Compound  Theory  Remark  log10 k<sub>des</sub>(200 °C) in s⁻¹  log10 k<sub>des</sub>(300 °C) in s⁻¹  log10 k<sub>des</sub>(400 °C) in s⁻¹
SiClF3 adsorbed on Si-terminated ZrSi2(021) (axes c < a < b)  detailed balance with unit sticking on optB88-vdW//rev-vdW-DF2  the same calculation in rev-vdW-DF2 missed its lab check on binding energies  12.7  13.1  13.4
CH<sub>3</sub>C(CH<sub>2</sub>)OH on Ir(111)  detailed balance with unit sticking on rev-vdW-DF2  this method missed its lab check on binding energies  2.4  5.2  7.1